Calculated properties

MoSSe, sheet, -1% biaxial strain in its plane by GFN1-xTB (tight binding) (remark: without LO-TO splitting) => top optical phonon 379 cm-1